Formula	Symmetry	System	experiment	Theory	Remark	Result
Cs2Ga2As2O	C2/m	-	-	SevenNet-l3i5 (machine-learned potential)	-	Voigt–Reuss–Hill shear modulus 9.17 GPa; VRH Young's modulus 23.74 GPa; ν_VRH 0.295; polycrystalline longitudinal sound velocity 2.565 km s⁻¹; polycrystalline shear wave velocity 1.383 km s⁻¹; elastic Debye temperature θD 150.9 K
CdHg2S3	Imm2	(100) surface, 8.3 Å film	-	WC	-	calculated smallest direct gap 1.209 eV
PtPdAl	Pnma	Hg_{Al} defect, site fraction 1/8	-	AM05	doubtful: it includes the strain energy of another functional's geometry	substitutional energy 2.67 eV
Ti3V2Al	Cmmm	-	-	vdW-DF2	-	E_form -0.09 eV per atom
SrAg4Ge2(100) surface	Cmmm	6.6 Å thick film	-	HSE06	-	mean density of states in a window of roughly ±0.2 eV centred on EF 0.363 states/eV per atom
hexagonal close-packed Ru(10-11) surface	-	6.1 Å thick film	-	PBEsol	-	mean density of states in a window of roughly ±0.2 eV centred on EF 1.448 states/eV per atom
Pd4Se	Fdd2	-	Pd4Se (P-421c): band gap = 0 eV (a metal, no gap)	HSE06	-	calculated band-gap energy 0.00 eV
CsCl-type YAl(110) surface	-	7.6 Å thick film	-	r2SCAN+rVV10	-	E_surf 1.36 J m-2
Rb2AgRhCl6(110) surface	Fm-3m	7.0 Å thick film	-	HSE06	-	calculated band-gap energy 2.15 eV
CsClF6	R-3m	-	-	HSEsol	-	calculated band-gap energy 4.30 eV
NbWCo4	P-3m1	neutral H interstitial, 36-atom cell	-	r2SCAN	-	maximum host-atom displacement Δr_max 0.081 Å
LaScGa2	P4/mmm	neutral La-on-Ga antisite, 32-atom cell, from the pure elements	-	HSE06	doubtful: it includes the strain energy of another functional's geometry	E_form 2.07 eV
SrH4N2(001) surface	I4_1/amd	5.5 Å thick film	-	PBEsol+D3(BJ)	-	VBM depth below vacuum 3.90 eV
Ta2CrSe4Te2	P3m1	Cl_{Se} defect (site 4 of 4), with 25% chlorine	-	rVV10	not the ground state; doubtful	mean density of states in a window of roughly ±0.4 eV centred on EF 0.454 states/eV per atom
D03 Fe3Ga	-	Sn_{Ga} defect, with 12.5% tin	-	PBEsol	-	mean density of states in a window of roughly ±0.4 eV centred on EF 0.956 states/eV per atom; spin polarization P close to the Fermi level -26.28 %; total spin magnetic moment of the cell 46.85 Bohr magnetons; highest spin moment of any atom 2.460 Bohr magnetons
La2PdAs	Cmcm	V_{As}⁰ defect, 32-site supercell, all Δμ = 0 relative to the elemental phases	-	PET-OMat-S (machine-learned potential)	-	E_form 3.47 eV
YNiAl5	P4/mmm	Hf_{Y} defect, with 25% hafnium	-	LDA	-	mean density of states in a window of roughly ±0.4 eV centred on EF 0.321 states/eV per atom
InGa2N2As(11-20) surface	P3m1	5.3 Å thick film	-	SevenNet-l3i5 (machine-learned potential)	-	E_surf 0.59 J m-2
PtPdIn(010) surface	C2/m	8.2 Å thick film	-	BLYP	-	work function Φ 4.15 eV
VWSn	I4/mmm	(101) surface, 12.5 Å film	-	r2SCAN	-	E_surf 2.14 J m-2
Sr4CaO5(110) surface	I4/m	11.3 Å thick film	-	vdW-DF	doubtful: it includes the strain energy of another functional's geometry	E_surf 1.10 J m-2
Ba2Pd6SiP	R-3m	-	-	LDA	-	mean density of states in a window of roughly ±0.4 eV centred on EF 0.362 states/eV per atom
Nb4Ru5Zn	P4/mmm	(110) surface, 6.7 Å film	-	r2SCAN+D3(BJ)-ATM	-	E_surf 2.41 J m-2
MnC2O6	R-3	sheet, 2 layers	-	HSE06	-	hole effective mass (harmonic mean over directions) 1.813 m_e; highest spin moment of any atom 2.820 Bohr magnetons
SrPt2GaGe	P4/nmm	(100) surface, 8.6 Å film	-	PBEsol	-	mean density of states in a window of roughly ±0.2 eV centred on EF 0.555 states/eV per atom
AgBrCl	Cm	free-standing 2D crystal, 4-layer stack	-	HISS	doubtful	work function Φ 7.03 eV
InB2P2As	P3m1	Ge_{As} defect, site fraction 1/4	-	r2SCAN	-	lattice constant a 3.520 Å; lattice parameter c 9.153 Å; ⟨d⟩ from the doped site to its 4 NNs 2.123 Å; change in cell volume per atom -0.983 %
Sc3Au2Cu	P4/mmm	-	-	HSE12	-	mean density of states in a window of roughly ±0.2 eV centred on EF 0.453 states/eV per atom
Hf2Zr3TiFeSe2	Cm	-	-	r2SCAN+rVV10	-	mean density of states in a window of roughly ±0.4 eV centred on EF 0.688 states/eV per atom; mixing enthalpy with respect to P31m Hf3Zr3FeSe2 and P31m Zr3Ti3FeSe2 23.47 meV atom⁻¹
BaLa2Zn3	P4/mmm	(101) surface, 14.3 Å film	-	r2SCAN+SOC	-	mean density of states in a window of roughly ±0.2 eV centred on EF 0.937 states/eV per atom
Mg3Pb5S7Se	Cm	Te_{S} defect (site 7 of 7), site fraction 1/21	-	r2SCAN	-	substitutional energy 0.98 eV
Cs2WBr6	Fm-3m	(111) surface, 12.2 Å film	-	r2SCAN+rVV10	-	mean density of states in a window of roughly ±0.2 eV centred on EF 1.454 states/eV per atom